DFT results

compound; system; theory; remark; ΔE_seg (bulk Mo substitutional reference, negative = exothermic segregation) [eV]
Rh at the Σ5 (210)[001] symmetric tilt grain boundary in bcc Mo; substituting on the most open Mo site, one solute atom per 0.89 nm²; r²SCAN; this method missed its lab check; -0.83
Ni at the Mo(110)/TiN(111) coincidence interface with N-terminated TiN; substituting for Mo 2.9 Å from the interface plane, one solute atom per 0.98 nm², matched at 14:13 surface cells, rotated by 0.8°, TiN strained by 0.2% and -2.7%; r²SCAN; "not checked against measurements; an idealized interface, with no sites tried inside the TiN"; -0.54
Al at the coincidence interface of Mo(110) with N-terminated WC-type TaN(0001); substituting for Mo 3.1 Å from the interface plane, one solute atom per 1.05 nm², matched at 15:14 surface cells, rotated by 0.4°, TaN strained by 1.4% and -0.7%; r²SCAN; "not checked against measurements; an idealized interface, with no sites tried inside the TaN"; -0.11